At the HSE06-D3(BJ)//r²SCAN+rVV10 level, the reaction O-AlEt(OH)* + H2O → O-Al(OH)2* + C2H6 (co-reactant's ligand exchange; following O-H* + AlEt3 → O-AlEt2* + C2H6 and then O-AlEt2* + H2O → O-AlEt(OH)* + C2H6; the grafted Al is bonded to one O and one OH of the surface) on α-cristobalite SiO2(101) with 4.9 single silanols per nm² (1.63 nm² cell) shows a position of the reacted slab's lowest empty electronic state relative to E_vac after release of any product gas of -1.29 eV.
At the HSE06-D3(BJ)//r²SCAN+rVV10 level, the etch step (*Ge)Si(OH)3 + H2O(g) → *GeH + Si(OH)4(g) (H2O breaking the last Si-Ge back bond) on hydrogen-terminated germanium (111) with one Ge-H bond per top-layer atom (1.25 nm² surface cell) (remark: its k-points omit Γ, so the gap may be too wide) shows a position of the slab's lowest empty electronic level after the step and loss of any gaseous product (vacuum level set to zero) of -3.06 eV.